First-principles data

- O_3≡Si• defect near the SiO2/Si(001) interface (model 2), 2.6 Å into the amorphous SiO2 from interface 1, total charge 0, reaction: Si• + H2 → Si-H + H: DFT (r2SCAN) (remark: one path at one site in one model; the reactants have a lower arrangement; the same calculation in HSE06 missed its lab check) forward reaction barrier 0.40 eV
- CC(O)CHCO* → OCCHCO* + C* on Co(0001): harmonic transition-state theory on r2SCAN+rVV10//rev-vdW-DF2 (remark: the same calculation in rev-vdW-DF2 missed its lab check on barriers) log10 k_fwd (s⁻¹) at 200 °C 4.8, log10 k_fwd (s⁻¹) at 300 °C 6.2, log10 k_fwd (s⁻¹) at 400 °C 7.2, log10(k_rev/s⁻¹) at 300 °C, per site at unit coverages 7.6
- *Nb(CH3)2Cl → *Nb(CH3)Cl + *CH3 on the Si-terminated (10-12) facet of NbSi2: harmonic transition-state theory on r2SCAN+rVV10//rev-vdW-DF2 (remark: the same calculation in rev-vdW-DF2 missed its lab check on barriers) log10(k_rev/s⁻¹) at 300 °C, per site at unit coverages 1.6
- Hf0.5Zr0.5O2:Al (6.25 cat%) in the monoclinic P21/c phase with compensating V_O on 1.56% of sites, on a (001) polar-phase template at 0% epitaxial strain, in its own energetically favored orientation, one Hf15Zr15Al2O63 quasirandom configuration: r2SCAN+rVV10 effective coordination of O atoms 3.3, average first-shell bond length of O 2.112 Å
- a-InGaZnO (In:Ga:Zn = 10:1:1), O atom (bonded to 4 In; 2.92 Å from the defect) (the higher in coupling of 2 such) at an O vacancy holding two H (charge +2; as one H on metal and a hydroxyl; the missing O was bonded to 4 In; nearest metals In at 2.1 Å, In at 2.2 Å, In at 2.3 Å, In at 2.3 Å and In at 3.4 Å): DFT (r2SCAN) (remark: such values missed their lab check; a learned potential made the glass) C_Q(¹⁷O) 1.92 MHz, quadrupolar asymmetry parameter ηQ 0.64
- molybdenum disulfide in P6_3/mmc, 2H, uniaxial tensile stress along [2-1-10]: rev-vdW-DF2 (remark: the structure may change to another form before the highest stress) σ_true (tension, ε = 16.9%) 16.2 GPa, σ_true (tension, ε = 17.2%) 16.3 GPa, σ_true (tension, ε = 17.5%) 16.2 GPa, σ_true (tension, ε = 17.8%) 16.3 GPa, σ_true (tension, ε = 18.1%) 16.4 GPa, σ_true (tension, ε = 18.4%) 16.5 GPa
- Al0.67Sc0.33N (wurtzite), Si content 6.25% of cation sites, compensating cation vacancies 2.08% of cation sites, σ = 0, single SQS configuration, Al28Sc16Si3N48: DFT (r2SCAN) (remark: the same calculation in r2SCAN+rVV10 missed its lab check) thickness coupling coefficient kt² 17.8 %
- the gas-phase reaction cyclo[C(CCH)CHCHCHCHCH] → cyclo[C(CCH)CHCHCCHCH] + H: ωB97M-V//PBE0-D3(BJ) (remark: not checked against measurements) reaction enthalpy at 298 K 475.6 kJ/mol
- perovskite SrTiO3 with 1 La for Sr and 1 Al for Ti in 4 formula units, lowest arrangement found, (110) film at 0% biaxial strain, space group P1, pseudocubic axes a ≤ b, single domain at 0 K and fixed strain: r2SCAN+rVV10 with PBEsol's Born charges and ε∞ (remark: this method missed its lab check; for one orientation of the dopants; the cell is polar, so this may be a frozen ferroelectric's response; its symmetry isn't settled; omits the quantum motion that keeps real SrTiO3 non-polar) effective out-of-plane k value over ±1 MV/cm 115, induced out-of-plane polarisation at a field of 1 MV/cm, in the stiffer sense 8.80 μC/cm2, energy-storage density W at 1 MV/cm normal to the film in the stiffer sense 3.75 J/cm³
- bare TiN(100), C atom (bonded to H, 2 C and Ru; one of 5 alike) of intact adsorbed (benzene)(1,3-cyclohexadiene)ruthenium, coverage 0.86 per nm²: r2SCAN+rVV10 (remark: partly dissociated, with a bond stretched by over 18%) C–H bond length 1.09 Å, smallest bond length d(C–C) 1.43 Å, upper end of the C–C bond-length range 1.51 Å, C–Ru bond length 2.22 Å, height along the surface normal, measured from the adsorbate-free slab's topmost heavy atom 3.2 Å
- TiAlN2 in I4_1/amd, chemically ordered alloy: DFT (r2SCAN) mean Bader charge on titanium 1.85 e, mean Bader charge on aluminum 2.54 e, mean Bader charge on nitrogen -2.19 e
- gas-phase dissociation InCl2(OMe) → InCl(OMe) + Cl: CCSD(T)//ωB97X-D3(BJ) (remark: not checked against measurements) ΔE_diss(0 K) 3.72 eV
- a-SiOCN (11 at.% H, Si40O40N18C10H14 supercell), reaction Si-O + H2O → Si-OH + H-O of one molecule with one Si-O bond, site selected for a low-energy activated complex, Si–O distance 1.65 Å, first shell of 2 O and 2 N for the attacked Si and 2 Si for the leaving O, Si–O–Si = 134°: PBE0-D3(BJ) on r2SCAN+rVV10 geometries (remark: not checked against measurements; the glass is a bond-switching model) energy of the pre-reaction complex relative to the gas-phase molecule and the bare glass -0.60 eV
- H/Mo(110) penetration TS, the most weakly bound atom of an adsorbed layer of 14.3 H atoms/nm² (8 per cell), with the others left on the surface, between its most stable site up to 2.15 Å deep and that 2.15 to 4.3 Å deep: rev-vdW-DF2 vertical position of H above the clean surface's outermost atoms -2.09 Å, shortest d(H–Mo) 1.77 Å, d(H–H) to the nearest other atom of the adlayer 3.61 Å, Bader charge of the hydrogen atom -0.46 e
- initially unpassivated, dimerized germanium (100) in the buckled p(2×2) structure, after adsorbing 4.7 bromine atoms per nm², removal of one surface atom as GeBr(g), surface unit cell of 1.28 nm²: r2SCAN+rVV10 (remark: not checked against measurements; an upper bound) removal energy at the easiest site found, with any ligands taken from the surface 4.31 eV
- gaseous CoCl2(OH2), name: aquadichlorocobalt: CCSD(T)//ωB97X-D3(BJ) (remark: not checked against measurements) vertical IP 9.95 eV, ionization energy (adiabatic) 9.40 eV, vertical EA 1.54 eV, adiabatic electron affinity for forming the anion as weakly bound fragments 2.10 eV, anion VDE (anion is a weakly bound complex of fragments) 3.09 eV
- aqueous cleavage of the Si-N bond of Si(OH)3-NHSiH3 (a cluster model of silicon nitride) by HO2⁻ (keeping its O-O bond), 3 added explicit waters, c(etchant) = 1 mol/L, along the associative path: ωB97M-V/SMD//B3LYP-D4 (remark: this method missed its lab check) free energy of the pre-reaction complex with respect to the isolated reactants at 25 °C -13.0 kJ/mol, ΔG_TS1 relative to the sum of the isolated reactants (Si–O bond making, T = 25 °C) 30.0 kJ/mol, free-energy difference at 25 °C (first intermediate, an adduct, minus separated reactants) 6.2 kJ/mol, Gibbs free energy of the second transition state (H transfer) relative to the separated reactants at 25 °C 39.0 kJ/mol, relative free energy at 25 °C of the adduct formed as the second intermediate, with the sum of the isolated reactants set to zero 22.1 kJ/mol, free energy of the H-transfer transition state TS3 relative to the isolated reactants at 25 °C 28.3 kJ/mol
- clean (110) surface of tungsten, C atom (in C4H4; bonded to H and C, and to 3 W of the surface) of reacted thiophene (split into C4H4 (on W) and S (on W)), coverage = 0.88/nm2: RPBE ΔSCF on r2SCAN+rVV10 geometries (remark: its lab check passed, but had no case like this; other products may be lower) binding energy Eb of the carbon 1s level with respect to the Fermi energy after calibration to one experimental line 283.79 eV
- MnP-type NiSi in Pnma, P on Ni's site: DFT-PBEsol (remark: not checked against measurements) change in defect formation energy at -1.5% volumetric strain under hydrostatic deformation 132 meV, change in defect formation energy at +1.5% volumetric strain under hydrostatic deformation -131 meV, ΔEf at -2% biaxial strain in the (001) plane -55 meV, formation energy change ΔE_form (uniaxial stress ∥ [100], -1% strain) -72 meV, formation energy change ΔE_form (uniaxial stress ∥ [100], +1% strain) 66 meV
- amorphous ternary oxide containing indium and gallium in a mole ratio of 3 to 1, O atom (bonded to 3 In; to 4 In without the defect; 3.52 Å from the defect) at interstitial H (charge -1; as H on metal; nearest metals In at 1.9 Å, In at 2.0 Å, Ga at 3.0 Å, In at 3.1 Å and In at 3.4 Å): DFT (r2SCAN) (remark: not checked against measurements; a learned potential made the glass; usually not the lowest form at this charge; includes a lasting rearrangement of the glass; without the cell's charged background, about 0.2 eV higher per unit of positive charge; with the core hole its sign may differ) initial-state O 1s core-level binding energy shift relative to the O average in the defect-free film -0.07 eV, initial-state O 1s core-level binding energy shift relative to the same atom in the defect-free structure 0.12 eV
- alpha-quartz SiO2 in P3221, Cu on Si's site, charge 0, spin 3/2, about C2 symmetry, nucleus: O with 2 Si at 1.61 Å, 4.25 Å from the atom with the most spin, mean of 2 alike: r2SCAN on HSE06 geometries ¹⁷O nuclear quadrupole coupling e²Qq/h -5.05 MHz, Voronoi spin population of the atom 0.020 electrons
- SiMe2(NMe2)2 adsorbed on bare β-Mo2N(001), coverage 0.69 per nm², intact: rev-vdW-DF2 (remark: the surface is metastable, as it has a lower form) shortest N_ads–Mo_surf bond distance 2.38 Å
- In-doped wurtzite GaN with In on 41.7% of cation sites, σ = 0, single SQS configuration, Ga28In20N48: HSE06 on r2SCAN+rVV10 geometries (remark: this method missed its lab check) calculated band gap (counting any defect levels) 1.88 eV
- substitutional chlorine impurity (Cl_O) in amorphous In-Ga-Zn-O of composition In:Ga:Zn = 1:3:6, Fermi level at the CB minimum, reservoirs ½Cl2 and ½O2: HSE06 (relaxed in HSE06) (remark: a learned potential made the glass; not checked against measurements) standard deviation of the formation energy over sites, charge state +1 0.74 eV